- BaCa2La (P4/mmm): r2SCAN DOS within ~0.2 eV of E$_F$ 1.278 states/eV per atom, mean Fermi speed 2.131 10⁵ m/s, VRH shear modulus G 9.83 GPa, polycrystalline Young's modulus (Hill) 24.55 GPa, C$_{11}$ 25.36 GPa, C$_{12}$ 10.51 GPa
- MgCuAl$_4$ (C2/m): r2SCAN DOS within ~0.2 eV of E$_F$ 0.345 states/eV per atom
- Pt6AuAs (Fm-3m), on the lattice of Pt6AuSb: LDA DOS within ~0.2 eV of E$_F$ 1.001 states/eV per atom
- Lu$_2$PdAg (P4/mmm): WC (remark: doubtful) DOS within ~0.2 eV of E$_F$ 0.570 states/eV per atom, mean Fermi speed 6.554 10⁵ m/s
- YZrIn$_2$ (Fm$\bar{3}$m): HISS DOS within ~0.2 eV of E$_F$ 0.949 states/eV per atom, mean Fermi speed 3.707 10⁵ m/s
- Lu$_2$ZrN$_2$ (R$\bar{3}$m): rVV10 DOS within ~0.2 eV of E$_F$ 0.494 states/eV per atom, VRH shear modulus G 39.89 GPa, polycrystalline Young's modulus (Hill) 108.4 GPa, C$_{11}$ 269.3 GPa, C$_{12}$ 68.21 GPa, C$_{13}$ 60.26 GPa
- TiZrMoIr (F-43m): PBEsol DOS within ~0.2 eV of E$_F$ 0.833 states/eV per atom, mean Fermi speed 3.650 10⁵ m/s, VRH shear modulus G 86.39 GPa, polycrystalline Young's modulus (Hill) 227.4 GPa, C$_{11}$ 354.2 GPa, C$_{12}$ 132.1 GPa
- CaPdAl$_6$ (P4/mmm), biaxially strained by -2.4% in the (001) plane: LAK DOS within ~0.2 eV of E$_F$ 0.266 states/eV per atom